Computed values

amorphous form of Ga₂O₃, O atom (neighbours Ga at 1.90 Å (which has 4 O), Ga at 1.91 Å (4 O), Ga at 1.96 Å (5 O); 2.48 Å from the defect) at an O vacancy (charge +2; the missing O was bonded to 3 Ga; nearest metals Ga at 2.3 Å, Ga at 2.4 Å, Ga at 2.7 Å, Ga at 3.0 Å and Ga at 3.3 Å) / r2SCAN meta-GGA (remark: not checked against measurements; a learned potential made the glass; without the cell's charged background, about 0.2 eV higher per unit of positive charge; with the core hole its sign may differ) / initial-state chemical shift of the O 1s binding energy from its mean in the defect-free film: 0.64 eV / initial-state contribution to the O 1s binding energy shift, referenced to the same atom with no defect present: 0.94 eV
isolated neutral S–Tl atom pair, lowest state found, head-on (180° c.m. scattering), c.m. energies / scalar-relativistic Hartree-Fock (remark: not checked against measurements; lacks spin-orbit coupling, which matters here) / apsis of the collision at 1 eV: 1.930 Å / apsis of the collision at 3 eV: 1.819 Å / apsis of the collision at 10 eV: 1.621 Å / apsis of the collision at 30 eV: 1.384 Å / apsis of the collision at 100 eV: 1.094 Å